DFT results

formula & system & theory & remark & electron-impact TICS at 70 eV [Å²] & electron-impact TICS at 100 eV [Å²] & electron-impact TICS at 200 eV [Å²] & electron-impact TICS at 500 eV [Å²] & electron-impact TICS at 1000 eV [Å²] \\
\hline
gaseous CI & name: iodomethylidyne radical & binary-encounter-Bethe (BEB) theory on Hartree-Fock orbitals with an ωB97M-V threshold & not checked against measurements & 6.89 & 6.40 & 4.75 & 2.64 & 1.57 \\
gaseous PtBr & name: platinum monobromide & binary-encounter-Bethe (BEB) theory on Hartree-Fock orbitals with an ωB97M-V threshold & not checked against measurements; its ionization threshold is unsure; Hartree-Fock's electronic state may differ from DFT's & 10.8 & 10.3 & 8.07 & 4.71 & 2.85 \\
gaseous IrS3 & name: iridium trisulfide & binary-encounter-Bethe (BEB) theory on Hartree-Fock orbitals with an ωB97M-V threshold & not checked against measurements; its ionization threshold is unsure; Hartree-Fock's electronic state may differ from DFT's; spin-contaminated & 14.9 & 14.2 & 11.0 & 6.36 & 3.83 \\
gaseous HfCl3(NHMe) & name: trichloro(methylamido)hafnium & binary-encounter-Bethe (BEB) theory on Hartree-Fock orbitals with an ωB97M-V threshold & not checked against measurements; Hartree-Fock's electronic state may differ from DFT's & 17.4 & 16.9 & 13.4 & 7.80 & 4.72 \\